| crystal | case | functional | smallest of the three sulfur vibration frequencies in the rigid-lattice approximation [cm^-1] | frequency ν of the second stiffest of the three localized S modes with the host held fixed [cm^-1] | frequency ν of the stiffest of the three localized S modes with the host held fixed [cm^-1] |
|---|---|---|---|---|---|
| atomic S adsorbed on stepped Ir(211) | sulfur in the energetically favored site, area density 1.4 nm⁻² | rev-vdW-DF2 | 196 | 254 | 364 |